At the PET-MAD-S 1.6 (machine-learned potential) level, Ge (space group Ia-3) shows a ΔE relative to the 2H diamond structure of 149.2 meV per atom.